Simulation summary

* gaseous InH(NEt2), name: (diethylamido)hydridoindium: G0W0@ωB97X-D3(BJ)//ωB97X-D3(BJ) (remark: not checked against measurements) binding energy of occupied level 1 (counted from the highest, with levels of like energy grouped) 7.5 eV, binding energy of occupied level 2 (counted from the highest, with levels of like energy grouped) 7.9 eV, binding energy of occupied level 3 (counted from the highest, with levels of like energy grouped) 10.1 eV, binding energy of occupied level 4 (counted from the highest, with levels of like energy grouped) 10.7 eV, binding energy of occupied level 5 (counted from the highest, with levels of like energy grouped) 12.0 eV, binding energy of occupied level 6 (counted from the highest, with levels of like energy grouped) 12.3 eV
* pristine monoclinic HfO2(-111), Cl atom (in Cl3Zr; bonded to Zr) of the adsorbed product of the step ZrCl4 → ZrCl3* + Cl*, adsorbed at an areal density of 0.76/nm²: r²SCAN on r²SCAN+rVV10 geometries (remark: the product may have lower forms) Bader charge of Cl (ground state) -0.61 e, Bader charge of Cl (with the core hole, counting its charge) 0.10 e, adsorbate's gain of Bader electrons with the core hole (which overstates the charge transfer) 0.24
* MgZn7Se8 [F-43m], Cl on Se's site, an ordered alloy, on the 16e site with 3 Zn + 1 Mg neighbours at a mean 2.47 Å: DD-RSH-CAM + a hydrogenic model with r²SCAN's band mass (remark: this method missed its lab check) transition level above valence band (+1/0) 3.18 eV, transition level below conduction band (+1/0) 0.02 eV
* HfN [#225], interstitial beryllium diffusion: r2SCAN Bader charge of Be (at the transition state) 1.48 e, magnetic moment of Be (at the transition state) 0 μB, relaxation volume (at the transition state) 10.6 Å³, shortest Be-N distance (at the transition state) 1.57 Å
* gas-phase reaction PtF6 + HCl → PtClF5 + HF: CCSD(T)//ωB97X-D3(BJ) (remark: the same calculation in ωB97M-V missed its lab check on activation energies; a large T1 diagnostic; strong spin-orbit coupling is left out; its basis overbinds saddles with such heavy atoms, so the barrier is probably too low) transition-state enthalpy at 298 K (relative to the separated reactants, triplet path, step 1 of 2) 12.1 kJ/mol
* Ge(111) with 1 ML on-top Cl (one per top Ge) and 1.6 O/nm² adsorbed, reaction 1/2 O2(g) → O(surface), surface area of 1.25 nm² per cell: HSE06//r²SCAN+rVV10 (remark: r2SCAN+rVV10 missed its lab check on metals; a rebuilt layer, which a real surface needn't reach) mean reaction energy (from zero up to this coverage) -1.65 eV, mean reaction energy (from 0.8 per nm² up to this coverage) -1.99 eV
* bare Mo(110), ordered monolayer of the alcohol C8H18O (R-OH → RO* + ½ H2, R = octyl): optB88-vdW on rev-vdW-DF2 geometries (remark: not checked against measurements; a small difference, which magnifies errors) reaction energy per added molecule (on going from 3.58 to 4.09 per nm², negative if favourable) -2.3 eV, reaction energy per added molecule (on going from 4.09 to 4.77 per nm², negative if favourable) -2.3 eV
* an O vacancy with added 2 H near the interface of Al2O3 on Ga-terminated GaAs(001), 0.1 Å into the amorphous Al2O3 from interface 1, the upper cation-terminated (001) face of GaAs against Al2O3: HISS (remark: one site in one model; includes a wider rearrangement of the stack; a lower structure may be missing; not checked against measurements) passivation reaction energy (negative if exothermic) exchanging atoms with H2 molecules (Fermi level at mid-gap of GaAs) 0.81 eV
* zinc-blende AlAs [F-43m], vacancy of Al, net spin 3 μB at charge 0 and 2 μB at charge -1: HSE06 (remark: the spin is unsure; such energies were too low in their lab check) vertical emission energy if radiative (electron capture at charge 0) 1.05 eV, vertical photoionization energy (electron release from charge -1) 1.61 eV, vertical emission energy if radiative (hole capture at charge -1) 0.47 eV, vertical photoionization energy (hole release from charge 0) 1.03 eV
* NH-terminated TiN(111) (1 ML of NH on the sites of the next N layer), Al atom (bonded to 3 C, and to N of the surface) of intact adsorbed AlEt3, adsorbed at an areal density of 1.08/nm²: r²SCAN ΔSCF on r²SCAN+rVV10 geometries (remark: not checked against measurements; an idealized termination; the hole is probably overscreened in this small cell) core-level Al 2p3/2 binding-energy shift (relative to Al bonded to 3 C in gaseous AlEt3, after adding the adsorbate-free surface's work function) -3.94 eV, final-state (screening) part of the Al 2p3/2 shift (relative to Al bonded to 3 C in gaseous AlEt3, after adding the adsorbate-free surface's work function) -1.87 eV
* TiO2(101) (anatase, clean surface), N atom (in C8H24N4Ta; bonded to 2 C and Ta, and to Ti of the surface; one of 3 alike) of the adsorbed product of the step Ta(NMe2)5 → Ta(NMe2)4* + NMe2*, adsorbed at an areal density of 0.86/nm²: r²SCAN ΔSCF on r²SCAN+rVV10 geometries (remark: its lab check passed, but had no case like this; the product may have lower forms) core-level N 1s binding energy (from the vacuum level of the adsorbate-free surface, calibrated to one measured line) 403.63 eV
* ZnO, Na_{Zn}-N_{O}, charge +2, spin 1, about C1 symmetry, nucleus: O with 4 Zn at 1.92 to 1.98 Å, 2.96 Å from the atom with the most spin: HSE06 net p spin on the atom (in its PAW sphere) 0.014 electrons
* NH2/NH-terminated β-Si3N4(0001) with 6.0 NH2 nm⁻² and 6.0 NH nm⁻², C atom (in C5HF6O2, which has no bond to the surface; bonded to 3 F and C; one of 2 alike) of reacted hexafluoroacetylacetone (enol) (split into C5HF6O2 (with no bond to the surface) and H (on N)), adsorbed at an areal density of 0.67/nm²: PBEsol ΔSCF on r²SCAN+rVV10 geometries (remark: not checked against measurements; other products may be lower) core-level C 1s binding-energy shift (relative to C bonded to 3 F and C in gaseous Hhfac, a mean over 2 such atoms) -2.95 eV
* a single Pd adatom at an A step (with a square microfacet) of Al(111): transition-state theory on PBEsol with r²SCAN+rVV10's prefactor (remark: the same calculation in r2SCAN+rVV10 missed its lab check on barriers; the adatom is metastable, as it's lower once it enters or rearranges the surface) rate per path of descending the step by a hop (25 °C) 0.0060 s⁻¹, rate per path of descending the step by a hop (100 °C) 5.3 s⁻¹, rate per path of descending the step by a hop (250 °C) 12000 s⁻¹, rate per path of descending the step by a hop (400 °C) 890000 s⁻¹
* aqueous Zn-Se scission with HF as the etching species (Zn(OH)(H2O)2-SeH cluster for ZnSe), 3 additional explicit water molecules, 1 M etchant, pathway in which the metal first binds the incoming group: PBE0-D3(BJ)/SMD//B3LYP-D4 (remark: this method missed its lab check; includes the metal's uptake of water; the metal may hold too few waters) Gibbs energy of the reactant complex relative to the separated reactants (25 °C) -40.4 kJ/mol, Gibbs energy of the first transition state relative to the separated reactants (Zn-F forms, 25 °C) -6.2 kJ/mol, Gibbs energy of the intermediate relative to the separated reactants (with the bond whole and a new group other than water on the metal, 25 °C) -43.4 kJ/mol, Gibbs energy of the second transition state relative to the separated reactants (Zn-Se breaks, 25 °C) 15.8 kJ/mol, Gibbs energy of the product complex relative to the separated reactants (25 °C) 7.2 kJ/mol
* AlH3(N(CH3)3) adsorbed on Al-terminated D023-ZrAl3(110): detailed balance with unit sticking on RPBE//rev-vdW-DF2 (remark: the same calculation in rev-vdW-DF2 missed its lab check on binding energies; some starts fell apart, so it may be short-lived) log10 of the desorption rate constant in s⁻¹ (200 °C) 8.4, log10 of the desorption rate constant in s⁻¹ (300 °C) 10.0, log10 of the desorption rate constant in s⁻¹ (400 °C) 11.0
* MgO, point defect Ni_{Mg}, charge -1, spin 1/2, about D2h symmetry, nucleus: Mg with 6 O at 2.05 to 2.11 Å, 4.2 Å from the atom with the most spin, mean of 2 alike: PBEsol on HSE06 geometries (remark: not a gapped ground state in this method; the isotropic part lacks core polarization) isotropic ²⁵Mg hyperfine coupling a -2.42 MHz, axial ²⁵Mg hyperfine coupling b (A∥ = a + 2b) -0.20 MHz
* amorphous Ga-Zn oxide (Ga:Zn = 1:2), O atom (bonded to 2 Ga and 1 Zn; 3.29 Å from the defect) at interstitial H (charge -1; as H on metal; nearest metals Zn at 1.6 Å, Zn at 2.0 Å, Zn at 2.7 Å, Zn at 2.9 Å and Zn at 3.0 Å): r2SCAN (remark: not checked against measurements; a learned potential made the glass; usually not the lowest form at this charge; includes a lasting rearrangement of the glass; without the cell's charged background, about 0.2 eV higher per unit of positive charge; with the core hole its sign may differ) initial-state O 1s binding-energy shift (relative to its element's mean in the defect-free film) 0.47 eV, initial-state O 1s binding-energy shift (relative to the same atom without the defect) 0.49 eV
* amorphous phase of In-Ga-Zn-O with 2:1:3 cation stoichiometry, Zn atom (neighbours O at 1.91, 1.95, 2.12, 2.24 and 2.31 Å; nearest metal Zn at 2.67 Å; 3.49 Å from the defect) at an O vacancy (charge +2; the missing O was bonded to 3 In and 1 Zn; nearest metals In at 2.3 Å, In at 2.3 Å, In at 2.4 Å, Zn at 2.8 Å and Zn at 3.3 Å): r²SCAN ΔSCF (remark: not checked against measurements; a learned potential made the glass; without the cell's charged background, about 0.2 eV higher per unit of positive charge) core-level Zn 2p binding-energy shift (relative to its element's mean in the defect-free film) 0.23 eV
* amorphous indium zinc oxide with an atomic In:Zn ratio of 2:1, O atom (bonded to 4 Zn at 1.91 to 2.29 Å), quenched, defect-free, sample ID 8: r²SCAN with semicore states (remark: such values missed their lab check; a learned potential made the glass) quadrupole coupling C_Q of ¹⁷O 1.75 MHz
* ZrSiO4 [#141], point defect Pb_{Si}: HSE06 (remark: this charge state isn't settled) distance from the Pb atom to its nearest neighbour, O (charge -2) 2.17 Å, displacement of the Pb atom from the lattice site (charge -2) 0.72 Å
* gaseous GeCl3(NSi2H6), name: trichloro(disilylamino)germane: binary-encounter-Bethe (BEB) theory on G0W0 levels//ωB97X-D3(BJ) (remark: not checked against measurements) electron-impact ionization rate coefficient (Maxwellian electrons, kT = 2 eV) 3.7e-16 m³/s, electron-impact ionization rate coefficient (Maxwellian electrons, kT = 3 eV) 3.9e-15 m³/s, electron-impact ionization rate coefficient (Maxwellian electrons, kT = 5 eV) 2.9e-14 m³/s, electron-impact ionization rate coefficient (Maxwellian electrons, kT = 10 eV) 1.6e-13 m³/s
* one S atom on freestanding h-BN monolayer with a 6-atom vacancy cluster (one hexagon): r²SCAN+rVV10 (remark: r2SCAN+rVV10 missed the one such barrier measured; the atom falls into the opening, which then holds it; leaving the opening costs more) barrier to pass through the sheet from where it lands 0.00 eV
* ordered Hf0.5Zr0.5O2 [#7], Vac_{O}-Ta_{Hf}, ordered alloy, ground-state structure in each charge state: HSE06 (remark: not checked against measurements) change in formation energy at a hydrostatic volume change of -1.5% (charge +1, Fermi level at the valence band top) -112 meV, change in formation energy at a hydrostatic volume change of +1.5% (charge +1, Fermi level at the valence band top) 96 meV, change in formation energy at -2% biaxial strain in the (001) plane (charge +1, Fermi level at the valence band top) -154 meV, change in formation energy at +2% biaxial strain in the (001) plane (charge +1, Fermi level at the valence band top) 60 meV, change in formation energy at -1% strain under uniaxial stress along [100] (charge +1, Fermi level at the valence band top) 1 meV, change in formation energy at +1% strain under uniaxial stress along [100] (charge +1, Fermi level at the valence band top) -9 meV
* RuSi [#221], [100] tensile test under a steady hydrostatic tensile preload of 2 GPa, otherwise free to deform, stress and strain zeroed after preloading: r2SCAN (remark: not checked against measurements; approximate; only a few wavevectors were tested) true stress at the first instability (by a soft phonon) 27.3 GPa, engineering tensile strain at the first instability 8.3 %
* (Sc, P)-codoped t-HfO2 (P42/nmc) with dopants on 6.25% and 6.25% of cation sites, respectively, fully relaxed, single Hf28Sc2P2O64 SQS: r²SCAN+rVV10 (remark: not checked against measurements; the tetragonal cell is distorted, and is tetragonal only on average; the cell is held, and may deform if free) mean optical permittivity 4.60
* TaN [#189], interstitial sodium diffusion: r2SCAN (remark: not checked against measurements; may not be converged with the cell's size) solution energy at the highest saddle (against bulk Na) 11.18 eV
* amorphous phase of In-Ga-Zn-O with 1:2:1 cation stoichiometry, O atom (bonded to 1 In and 2 Ga at 1.85 to 2.13 Å), quenched, defect-free, sample ID 7: r²SCAN with semicore states (remark: such values missed their lab check; a learned potential made the glass) quadrupole coupling C_Q of ¹⁷O 4.48 MHz
* amorphous Al2O3 film on amorphous SiO2, Si atom (bonded to 4 O at 1.61 to 1.66 Å; bonded to the added O; 1.7 Å into the amorphous SiO2 from the interface) at interstitial O (charge -2; 0.4 Å into the amorphous SiO2 from the interface) in a stack: PBEsol ΔSCF on HSE06 geometries (remark: atoms' shifts narrowly missed their lab check; one small model of the interface; includes a wider rearrangement of the stack; atoms move off their sites; a lower structure may be missing; the frozen core made Si's shifts 12% too large in test molecules) core-level Si 2p binding-energy shift (relative to the mean line inside the amorphous SiO2 without the defect) -1.48 eV, initial-state part of the Si 2p shift (relative to the mean line inside the amorphous SiO2 without the defect) -1.31 eV, final-state (screening) part of the Si 2p shift (relative to the mean line inside the amorphous SiO2 without the defect) -0.17 eV
* Mo(110)/wz-Al0.67Sc0.33N(0001)/Mo(110) heterostructure under short-circuit conditions, 8 cation planes thick, ordered alloy with zigzag chains of the rarer cation, bcc Mo strained to fit the film, single domain, with Ti in place of the metal of the electrode's first plane at its top interface: LDA on r²SCAN+rVV10 geometries (remark: not checked against measurements; an interface reacted; an energy is sensitive to the k-mesh) energy difference between the polarities (polarized up minus down) 0.82 J/m²
* silicon-rich amorphous SiN:H containing 13 at.% hydrogen (modeled as Si52N56H16), reaction Si-H + H2 → Si-H + H2 of one molecule with one Si-H bond, one representative 1.48 Å bond, attacked Si coordinated by 1 H and 3 N, leaving H by 1 Si: transition-state theory on r²SCAN+rVV10 (remark: not checked against measurements; the glass is a bond-switching model; other bonds change too; may be several orders of magnitude too high; no tunnelling or back reaction) log10 of the rate constant in s⁻¹ (once the molecule is beside the bond, 25 °C) -30.8, log10 of the rate per bond in s⁻¹ (in equilibrium with the gas at 1 bar, 25 °C) -35.2
* reaction O2* → 2 O* on Si-terminated Mo3Si(110) precovered with 17.0 O per nm², in-plane cell area 1.35 nm²: harmonic transition-state theory on optB88-vdW//rev-vdW-DF2 (remark: the same calculation in rev-vdW-DF2 missed its lab check on clean surfaces' barriers; the layer has a lower arrangement that the search missed; the surface itself rearranges; counts from the reactant's rearranged layer; the search may have missed a lower arrangement of the layer; may include a further rebuilding of the surface; any barrier to entering the layer is left out) log10 of the reaction probability per collision from the gas (300 °C, if the layer doesn't block it) 0.0